Cs<sub>2</sub>AuCl (Cmcm, orthorhombic), +1.2% equibiaxial strain in (001)
functional: HSE06
a: 5.090 angstrom
lattice constant b: 27.85 angstrom
c lattice constant: 4.992 angstrom
theoretical density: 4.677 g/cm^3
⟨d<sub>NN</sub>⟩: 3.382 angstrom
shortest Cs–neighbor distance in the first coordination shell: 3.485 angstrom

Ag3AuTeSe (R3), -1.6% biaxial strain in the (0001) plane
functional: HSE06
a: 7.493 angstrom
c lattice constant: 8.807 angstrom
theoretical density: 8.460 g/cm^3
⟨d<sub>NN</sub>⟩: 2.638 angstrom
shortest Ag–neighbor distance in the first coordination shell: 2.745 angstrom
longest Ag–neighbour distance in the first coordination sphere: 3.019 angstrom

MgZnO2 (Pmmn), at 12 GPa
functional: r2SCAN
a: 2.943 angstrom
lattice constant b: 4.152 angstrom
c lattice constant: 5.873 angstrom
theoretical density: 5.631 g/cm^3
⟨d<sub>NN</sub>⟩: 2.058 angstrom
shortest Zn–neighbor distance in the first coordination shell: 2.076 angstrom

CaBi2ZrO6 (R3)
functional: r2SCAN
a: 5.932 angstrom
c lattice constant: 14.88 angstrom
theoretical density: 7.088 g/cm^3
⟨d<sub>NN</sub>⟩: 2.162 angstrom
shortest Zr–neighbor distance in the first coordination shell: 2.047 angstrom
longest Zr–neighbour distance in the first coordination sphere: 2.208 angstrom

LaAu<sub>2</sub>ZnSn (F222, orthorhombic)
functional: PBEsol
remark: doubtful
a: 6.022 angstrom
lattice constant b: 6.026 angstrom

LaPdCuZn (R3m, rhombohedral), -3.6% equibiaxial strain in (11-20)
functional: r2SCAN
a: 4.280 angstrom
c lattice constant: 14.09 angstrom
theoretical density: 8.071 g/cm^3
⟨d<sub>NN</sub>⟩: 2.590 angstrom
shortest Cu–neighbor distance in the first coordination shell: 2.470 angstrom
longest Cu–neighbour distance in the first coordination sphere: 3.132 angstrom

Pd<sub>2</sub>NiAl<sub>3</sub> (P4/mmm, tetragonal)
functional: r2SCAN
a: 2.971 angstrom
c lattice constant: 9.110 angstrom
theoretical density: 7.280 g/cm^3
⟨d<sub>NN</sub>⟩: 2.571 angstrom

AlBAs<sub>2</sub> (P-4m2, tetragonal), +0.5% equibiaxial strain in (001)
functional: r2SCAN
a: 3.678 angstrom
c lattice constant: 5.400 angstrom
theoretical density: 4.266 g/cm^3
⟨d<sub>NN</sub>⟩: 2.228 angstrom
shortest B–neighbor distance in the first coordination shell: 2.170 angstrom
longest B–neighbour distance in the first coordination sphere: 2.170 angstrom

ordered NaBr<sub>0.5</sub>I<sub>0.5</sub> (R-3m, rhombohedral)
functional: HSE06
a: 4.411 angstrom
c lattice constant: 21.62 angstrom
theoretical density: 3.457 g/cm^3
⟨d<sub>NN</sub>⟩: 3.084 angstrom

In<sub>2</sub>LuAlS<sub>6</sub> (R3, rhombohedral)
functional: r2SCAN
a: 6.483 angstrom
c lattice constant: 17.55 angstrom
theoretical density: 4.865 g/cm^3
⟨d<sub>NN</sub>⟩: 2.481 angstrom
mean S–neighbor distance (4 nearest neighbors): 2.601 angstrom

ScZrRuIr (F-43m, cubic)
functional: r2SCAN
a: 6.476 angstrom
theoretical density: 10.50 g/cm^3
⟨d<sub>NN</sub>⟩: 2.804 angstrom

YAlWO<sub>6</sub> (P312, trigonal)
functional: r2SCAN
a: 5.009 angstrom
c lattice constant: 4.868 angstrom
theoretical density: 6.212 g/cm^3
⟨d<sub>NN</sub>⟩: 1.947 angstrom